Calculated properties

MnFeO2(OH) [Pbcn] by r²SCAN+U+rVV10 => density 4.57 g/cm³, energy above competing phases 42 meV/atom
ordered Cs0.6Li0.4I [Pnma] by r2SCAN => density 3.83 g/cm³, energy above competing phases 19 meV/atom, cohesive energy 2.76 eV/atom
VSbO4Se [P2_12_12] by r²SCAN+U+rVV10 => density 5.14 g/cm³, energy above competing phases 370 meV/atom
Nb2Se5 [C2/m] by r²SCAN+rVV10 => volume 22.6 Å³/atom
(O2)Al2F8 [P-1] by r²SCAN+rVV10 => density 2.83 g/cm³, energy above competing phases 20 meV/atom, cohesive energy 4.32 eV/atom
Zr3O [R-3m], (10-10) facet by PBEsol => surface energy 1.70 J/m2
CsTlGe2Te3 [P2_13] by r²SCAN+rVV10 => density 5.80 g/cm³, energy above competing phases 79 meV/atom, cohesive energy 3.05 eV/atom
LiBC [I4_1md] by r2SCAN => calculated band gap 0.00 eV
L12 Ti3Al by r2SCAN => largest atomic moment 0.45 μB, magnetisation 0.00 T, size of the spin polarisation at Fermi level 0.00 %, lead of parallel spins over the best other order -4.9 meV per magnetic atom
BaPtAs2O5 [Pnma] by r2SCAN => calculated band gap 3.11 eV
La2Yb2Te5 [Pnma] by r²SCAN+rVV10 => formation energy -1.80 eV/atom
RbKBa3Fe4WO13 [P6_3mc] by r2SCAN => density 5.47 g/cm³, cohesive energy 5.38 eV/atom